Simulation summary

orthorhombic CuAl (space group Pmma)
functional: DFT-r2SCAN
nearest neighbours (Cu–Al): 2.56 Å